DFT results

HSE06 ΔSCF on r2SCAN+rVV10 geometries predicts that a surface Hf atom (bonded to 6 O, and to O of the adsorbate; 3.2 Å below the adsorbate-free surface's top heavy atom) beside intact adsorbed acetylacetone (enol) on amorphous HfO2 with 6.7 OH per nm² (coverage 0.84 per nm²) (remark: its lab check passed, but had no case like this; one small patch, and a learned potential made the glass; less sure for a transition metal in a compound) has a core-level Hf 4f7/2 binding-energy shift (relative to the substrate's own line) of 0.34 eV.